Simulation summary

MgO (Fm-3m), bromine at the oxygen position (Br_O)
functional: HSE06 + a hydrogenic model with r²SCAN's band mass
remark: the host's gap may be too narrow; this method missed its lab check
transition level ε(+/0) measured from the VBM: 6.49 eV
transition level ε(+/0) measured down from the CBM: 0.05 eV